a SnRh2Ba2(110) slab (C2/c) was studied in DFT (r2SCAN), where its work function equals 2.02 eV. Within hybrid DFT (HSE06), triclinic W2La2O9 is found to have a magnetic moment of 0.00 μB per atom. Fe-langasite TaFe3Ba3Si2O14 was studied in r2SCAN+U (remark: the magnetic order is undecided), where its magnetic moment equals 0.22 μB per atom. Within DFT (r2SCAN), a Pb3ZnZr5(10-10) slab (P6_3/mcm) is found to have an adsorption energy of whole H2O in r2SCAN of -0.92 eV.